CFKO3Zn [P-6c2, hexagonal] by r²SCAN (remark: signs depend on the cell's orientation) => clamped-ion electro-optic coefficient r<sub>22</sub> -0.59 pm/V